{"compound": "Tl2SiSe3", "space_group": "P-1", "method": "DFT-r2SCAN", "mean electronic permittivity": 7.50, "mean static permittivity": 19.6, "mean polar phonon [meV]": 13, "mean phonon [meV]": 17}